[M05] ordered Ba0.5Ca0.5AuP in No. 164: calculated E_gap = 0.63 eV